DFT results

crystal & case & method & remark & result \\
\hline
amorphous Ga-Zn-O with Ga:Zn = 5:1 & Ga atom (neighbours O at 1.81, 1.85 and 1.86 Å; H at 1.57 Å; nearest metal Zn at 3.10 Å; 1.57 Å from the defect) at an O vacancy holding two H (charge +1; as two H on metals; the missing O was bonded to 2 Ga and 2 Zn; nearest metals Ga at 2.0 Å, Zn at 2.0 Å, Zn at 2.3 Å, Ga at 2.4 Å and Ga at 3.3 Å) & HSE06 on r2SCAN geometries & a learned potential made the glass; this form is never the stable one in HSE06 & s-orbital spin population in the atom's PAW sphere 0.008 electrons; np↑ − np↓ within the atomic PAW sphere 0.016 electrons; d spin density integrated over the atom's PAW sphere 0.003 electrons \\
a-In–Ga–Zn–O with cation ratio In:Ga:Zn = 3:1:1 & In atom (neighbours O at 2.09, 2.09, 2.10, 2.16 and 2.21 Å; nearest metal Zn at 3.09 Å; 4.26 Å from the defect) at an O vacancy holding one H (charge 0; as H on metal; the missing O was bonded to 2 In, 1 Ga and 1 Zn; nearest metals In at 2.0 Å, In at 2.1 Å, In at 2.5 Å, Zn at 2.6 Å and Ga at 3.2 Å) & LAK on r2SCAN geometries & a learned potential made the glass; this form is never the stable one in HSE06 & s-orbital spin population in the atom's PAW sphere 0.001 electrons; np↑ − np↓ within the atomic PAW sphere 0.001 electrons; d spin density integrated over the atom's PAW sphere 0.000 electrons \\
a-InGaZnO₄ at a low density of 5.24 g/cm³ & In atom (neighbours O at 2.09, 2.12, 2.12, 2.29 and 2.34 Å; nearest metal Zn at 3.10 Å; 2.35 Å from the defect) at an O vacancy (charge +1; the missing O was bonded to 2 In, 1 Ga and 1 Zn; nearest metals Ga at 1.8 Å, Zn at 2.3 Å, In at 2.4 Å, In at 3.1 Å and Ga at 3.7 Å) & r2SCAN meta-GGA & a learned potential made the glass; this form is never the stable one in HSE06 & s-orbital spin population in the atom's PAW sphere 0.006 electrons; np↑ − np↓ within the atomic PAW sphere 0.001 electrons; d spin density integrated over the atom's PAW sphere 0.001 electrons \\
amorphous Ga-Zn-O with Ga:Zn = 1:1 & O atom (neighbours Ga at 1.79 Å (which has 3 O), Zn at 1.89 Å (4 O), Zn at 1.91 Å (5 O); 2.78 Å from the defect) at an O vacancy (charge +1; the missing O was bonded to 2 Ga and 1 Zn; nearest metals Ga at 1.7 Å, Ga at 1.9 Å, Zn at 2.6 Å, Zn at 2.8 Å and Ga at 3.3 Å) & LAK on r2SCAN geometries & a learned potential made the glass; it may ionize in a larger cell; this form is never the stable one in HSE06 & s-orbital spin population in the atom's PAW sphere 0.005 electrons; np↑ − np↓ within the atomic PAW sphere 0.049 electrons \\
amorphous In-Ga-O with In:Ga = 1:2 & In atom (neighbours O at 2.05, 2.05, 2.13, 2.19 and 2.23 Å; nearest metal Ga at 3.11 Å; 4.66 Å from the defect) at an O vacancy (charge +1; the missing O was bonded to 3 Ga; nearest metals Ga at 1.8 Å, Ga at 2.3 Å, Ga at 2.7 Å, Ga at 2.9 Å and Ga at 3.0 Å) & LAK on r2SCAN geometries & a learned potential made the glass; it may ionize in a larger cell; this form is never the stable one in HSE06 & s-orbital spin population in the atom's PAW sphere 0.004 electrons; np↑ − np↓ within the atomic PAW sphere 0.002 electrons; d spin density integrated over the atom's PAW sphere 0.001 electrons \\
amorphous In-Ga-Zn oxide (In:Ga:Zn = 5:1:6) & O atom (neighbours Zn at 1.96 Å (which has 4 O), Zn at 1.99 Å (4 O), Zn at 2.04 Å (4 O), Zn at 2.07 Å (4 O); 2.34 Å from the defect) at interstitial H (charge 0; as H on metal; nearest metals Zn at 1.7 Å, Zn at 2.0 Å, Zn at 2.5 Å, In at 2.6 Å and Zn at 3.0 Å) & LAK on r2SCAN geometries & a learned potential made the glass; the structure isn't a minimum in HSE06; this form is never the stable one in HSE06 & s-orbital spin population in the atom's PAW sphere 0.006 electrons; np↑ − np↓ within the atomic PAW sphere 0.176 electrons \\
amorphous In-Zn-O with In:Zn = 2:1 & Zn atom (neighbours O at 2.04, 2.10, 2.14 and 2.16 Å; H at 1.70 Å; nearest metal Zn at 2.76 Å; 1.7 Å from the defect) at an O vacancy holding one H (charge 0; as H on metal; the missing O was bonded to 2 In and 1 Zn; nearest metals In at 2.0 Å, In at 2.0 Å, Zn at 3.0 Å, Zn at 3.3 Å and In at 3.7 Å) & HSE06 on r2SCAN geometries & a learned potential made the glass; it may ionize in a larger cell; this form is never the stable one in HSE06 & s-orbital spin population in the atom's PAW sphere 0.004 electrons; np↑ − np↓ within the atomic PAW sphere 0.005 electrons; d spin density integrated over the atom's PAW sphere 0.002 electrons \\
a-In–Ga–Zn–O with cation ratio In:Ga:Zn = 2:1:1 & O atom (neighbours Zn at 2.07 Å (which has 4 O), In at 2.10 Å (5 O), In at 2.11 Å (5 O), In at 2.40 Å (6 O); 3.09 Å from the defect) at an O vacancy (charge +1; the missing O was bonded to 3 In and 1 Zn; nearest metals In at 2.1 Å, Zn at 2.2 Å, In at 2.2 Å, In at 2.6 Å and Ga at 3.3 Å) & r2SCAN meta-GGA & a learned potential made the glass; it may ionize in a larger cell; this form is never the stable one in HSE06 & s-orbital spin population in the atom's PAW sphere 0.006 electrons; np↑ − np↓ within the atomic PAW sphere 0.038 electrons \\
amorphous Ga-Zn oxide (Ga:Zn = 2:1) & O atom (neighbours Ga at 1.85 Å (which has 4 O), Ga at 1.87 Å (4 O), Ga at 1.88 Å (3 O); 3.3 Å from the defect) at an O vacancy holding one H (charge 0; as H on metal; the missing O was bonded to 3 Ga; nearest metals Ga at 1.7 Å, Ga at 1.7 Å, Ga at 2.0 Å, Ga at 3.3 Å and Zn at 3.4 Å) & r2SCAN meta-GGA & a learned potential made the glass; this form is never the stable one in HSE06 & s-orbital spin population in the atom's PAW sphere 0.005 electrons; np↑ − np↓ within the atomic PAW sphere 0.025 electrons \\
a-In–Ga–Zn–O with cation ratio In:Ga:Zn = 5:1:3 & In atom (neighbours O at 2.11, 2.12, 2.12, 2.14 and 2.15 Å; nearest metal Ga at 3.04 Å; 4.42 Å from the defect) at an O vacancy (charge +1; the missing O was bonded to 3 In and 1 Zn; nearest metals Zn at 1.9 Å, In at 2.1 Å, In at 2.2 Å, In at 2.8 Å and Zn at 3.0 Å) & HSE06 on r2SCAN geometries & a learned potential made the glass; it may ionize in a larger cell; this form is never the stable one in HSE06 & s-orbital spin population in the atom's PAW sphere 0.007 electrons; np↑ − np↓ within the atomic PAW sphere 0.004 electrons; d spin density integrated over the atom's PAW sphere 0.001 electrons \\
a-In–Ga–Zn–O with cation ratio In:Ga:Zn = 3:1:2 & H atom (neighbours Zn at 1.73 Å (which has 4 O); nearest O at 2.24 and 2.44 Å) with the most spin in its sphere at interstitial H (charge 0; as H on metal; nearest metals Zn at 1.7 Å, In at 2.6 Å, In at 2.7 Å, Zn at 3.0 Å and Ga at 3.0 Å) & LAK on r2SCAN geometries & a learned potential made the glass; the structure isn't a minimum in HSE06; this form is never the stable one in HSE06 & s-orbital spin population in the atom's PAW sphere 0.263 electrons \\
amorphous Ga-Zn-O with Ga:Zn = 1:5 & Zn atom (neighbours O at 1.94, 1.95, 2.09 and 2.26 Å; nearest metal Zn at 2.78 Å; 2.32 Å from the defect) at an O vacancy (charge +1; the missing O was bonded to 4 Zn; nearest metals Zn at 1.8 Å, Zn at 2.3 Å, Zn at 2.5 Å, Zn at 2.7 Å and Zn at 3.1 Å) & LAK on r2SCAN geometries & a learned potential made the glass; it may ionize in a larger cell; this form is never the stable one in HSE06 & s-orbital spin population in the atom's PAW sphere 0.001 electrons; np↑ − np↓ within the atomic PAW sphere 0.003 electrons; d spin density integrated over the atom's PAW sphere 0.007 electrons \\
amorphous In-Zn oxide (In:Zn = 1:2) & In atom (neighbours O at 2.09, 2.14, 2.21, 2.22, 2.23 and 2.33 Å; nearest metal Zn at 3.05 Å; 3.71 Å from the defect) at interstitial H (charge 0; as H on metal; nearest metals Zn at 1.7 Å, In at 2.2 Å, Zn at 2.3 Å, Zn at 2.7 Å and In at 3.2 Å) & LAK on r2SCAN geometries & a learned potential made the glass; the structure isn't a minimum in HSE06; this form is never the stable one in HSE06 & s-orbital spin population in the atom's PAW sphere -0.002 electrons; np↑ − np↓ within the atomic PAW sphere -0.002 electrons; d spin density integrated over the atom's PAW sphere 0.000 electrons \\
a-In–Ga–Zn–O with cation ratio In:Ga:Zn = 1:3:6 & In atom (neighbours O at 2.07, 2.13, 2.14, 2.16 and 2.18 Å; nearest metal Ga at 3.06 Å; 4.21 Å from the defect) at an O vacancy (charge +1; the missing O was bonded to 1 Ga and 3 Zn; nearest metals Zn at 1.8 Å, Zn at 2.1 Å, Zn at 2.3 Å, Ga at 2.7 Å and Zn at 2.9 Å) & LAK on r2SCAN geometries & a learned potential made the glass; this form is never the stable one in HSE06 & s-orbital spin population in the atom's PAW sphere 0.001 electrons; np↑ − np↓ within the atomic PAW sphere -0.001 electrons; d spin density integrated over the atom's PAW sphere 0.001 electrons \\
amorphous Ga2O3 & Ga atom (neighbours O at 1.89, 1.94, 1.99 and 2.04 Å; nearest metal Ga at 2.94 Å; 2.64 Å from the defect) with the most spin in its sphere at an O vacancy holding one H (charge 0; as H on metal; the missing O was bonded to 3 Ga; nearest metals Ga at 1.8 Å, Ga at 2.0 Å, Ga at 2.6 Å, Ga at 2.7 Å and Ga at 3.0 Å) & HSE06 on r2SCAN geometries & a learned potential made the glass; it may ionize in a larger cell; this form is never the stable one in HSE06 & s-orbital spin population in the atom's PAW sphere 0.147 electrons; np↑ − np↓ within the atomic PAW sphere 0.074 electrons; d spin density integrated over the atom's PAW sphere 0.010 electrons \\
a-In–Ga–Zn–O with cation ratio In:Ga:Zn = 1:2:1 & O atom (neighbours Zn at 1.97 Å (which has 4 O), In at 2.15 Å (4 O), In at 2.23 Å (6 O), Ga at 2.28 Å (5 O); 2.28 Å from the defect) at an O vacancy (charge +1; the missing O was bonded to 1 In and 2 Zn; nearest metals Zn at 1.8 Å, In at 1.8 Å, Zn at 1.9 Å, Ga at 3.5 Å and Ga at 3.7 Å) & r2SCAN meta-GGA & a learned potential made the glass; this form is never the stable one in HSE06 & s-orbital spin population in the atom's PAW sphere 0.010 electrons; np↑ − np↓ within the atomic PAW sphere 0.082 electrons \\
amorphous Ga-Zn-O with Ga:Zn = 1:2 & H atom (neighbours Zn at 1.68 Å (which has 3 O), Zn at 1.85 Å (4 O); nearest O at 2.51 and 2.54 Å) with the most spin in its sphere at interstitial H (charge 0; as H on metal; nearest metals Zn at 1.7 Å, Zn at 1.9 Å, Ga at 2.9 Å, Zn at 3.6 Å and Ga at 3.7 Å) & r2SCAN meta-GGA & a learned potential made the glass; the structure isn't a minimum in HSE06; this form is never the stable one in HSE06 & s-orbital spin population in the atom's PAW sphere 0.167 electrons \\
amorphous In-Ga-O with In:Ga = 1:1 & O atom (neighbours Ga at 1.82 Å (which has 4 O), Ga at 1.90 Å (3 O), In at 2.14 Å (4 O); 2.92 Å from the defect) at an O vacancy (charge +1; the missing O was bonded to 3 Ga; nearest metals Ga at 1.9 Å, Ga at 2.1 Å, Ga at 2.3 Å, Ga at 3.3 Å and In at 3.4 Å) & LAK on r2SCAN geometries & a learned potential made the glass; the structure isn't a minimum in HSE06; it may ionize in a larger cell; this form is never the stable one in HSE06 & s-orbital spin population in the atom's PAW sphere 0.008 electrons; np↑ − np↓ within the atomic PAW sphere 0.042 electrons \\
a-In–Ga–Zn–O with cation ratio In:Ga:Zn = 1:1:2 & In atom (neighbours O at 2.10, 2.11, 2.13, 2.16 and 2.18 Å; nearest metal Zn at 3.04 Å; 4.44 Å from the defect) at an O vacancy (charge +1; the missing O was bonded to 2 In and 2 Zn; nearest metals Zn at 1.8 Å, In at 2.2 Å, In at 2.5 Å, Zn at 2.6 Å and Ga at 3.3 Å) & HSE06 on r2SCAN geometries & a learned potential made the glass; this form is never the stable one in HSE06 & s-orbital spin population in the atom's PAW sphere 0.003 electrons; np↑ − np↓ within the atomic PAW sphere 0.000 electrons; d spin density integrated over the atom's PAW sphere 0.000 electrons \\
a-In–Ga–Zn–O with cation ratio In:Ga:Zn = 4:2:3 & O atom (neighbours Zn at 1.99 Å (which has 4 O), In at 2.06 Å (4 O), In at 2.18 Å (6 O), In at 2.18 Å (6 O); 3.22 Å from the defect) at an O vacancy (charge +1; the missing O was bonded to 3 In and 1 Zn; nearest metals Zn at 2.0 Å, In at 2.1 Å, In at 2.6 Å, In at 3.1 Å and Zn at 3.6 Å) & r2SCAN meta-GGA & a learned potential made the glass; it may ionize in a larger cell; this form is never the stable one in HSE06 & s-orbital spin population in the atom's PAW sphere 0.004 electrons; np↑ − np↓ within the atomic PAW sphere 0.034 electrons \\
amorphous In2O3 & O atom (neighbours In at 2.12 Å (which has 5 O), In at 2.22 Å (5 O), In at 2.24 Å (5 O), In at 2.50 Å (6 O); 3.56 Å from the defect) at an O vacancy holding one H (charge 0; as H on metal; the missing O was bonded to 3 In; nearest metals In at 2.1 Å, In at 2.5 Å, In at 2.5 Å, In at 3.3 Å and In at 3.6 Å) & r2SCAN meta-GGA & a learned potential made the glass; it may ionize in a larger cell; this form is never the stable one in HSE06 & s-orbital spin population in the atom's PAW sphere 0.005 electrons; np↑ − np↓ within the atomic PAW sphere 0.048 electrons \\
amorphous In-Ga oxide (In:Ga = 1:5) & In atom (neighbours O at 2.08, 2.10, 2.15, 2.23 and 2.25 Å; nearest metal Ga at 3.08 Å; 3.14 Å from the defect) at interstitial H (charge 0; as H on metal; nearest metals Ga at 2.2 Å, Ga at 2.9 Å, In at 3.1 Å, Ga at 3.3 Å and Ga at 3.3 Å) & LAK on r2SCAN geometries & a learned potential made the glass; the structure isn't a minimum in HSE06; this form is never the stable one in HSE06 & s-orbital spin population in the atom's PAW sphere -0.001 electrons; np↑ − np↓ within the atomic PAW sphere -0.001 electrons; d spin density integrated over the atom's PAW sphere 0.000 electrons \\
a-In–Ga–Zn–O with cation ratio In:Ga:Zn = 1:3:2 & O atom (neighbours Ga at 1.88 Å (which has 4 O), Zn at 1.95 Å (4 O), Zn at 2.13 Å (5 O), Zn at 2.25 Å (5 O); 2.31 Å from the defect) at interstitial H (charge 0; as H on metal; nearest metals Zn at 1.7 Å, Ga at 2.8 Å, Ga at 2.8 Å, Zn at 3.0 Å and Zn at 3.1 Å) & LAK on r2SCAN geometries & a learned potential made the glass; the structure isn't a minimum in HSE06; this form is never the stable one in HSE06 & s-orbital spin population in the atom's PAW sphere 0.007 electrons; np↑ − np↓ within the atomic PAW sphere 0.154 electrons \\
a-In–Ga–Zn–O with cation ratio In:Ga:Zn = 2:1:3 & Zn atom (neighbours O at 1.92, 1.98, 2.01 and 2.04 Å; H at 1.70 Å; nearest metal Ga at 3.03 Å; 1.7 Å from the defect) at interstitial H (charge 0; as H on metal; nearest metals Zn at 1.7 Å, In at 2.0 Å, Zn at 2.8 Å, Zn at 2.9 Å and Zn at 3.0 Å) & r2SCAN meta-GGA & a learned potential made the glass; the structure isn't a minimum in HSE06; this form is never the stable one in HSE06 & s-orbital spin population in the atom's PAW sphere -0.013 electrons; np↑ − np↓ within the atomic PAW sphere -0.006 electrons; d spin density integrated over the atom's PAW sphere 0.083 electrons \\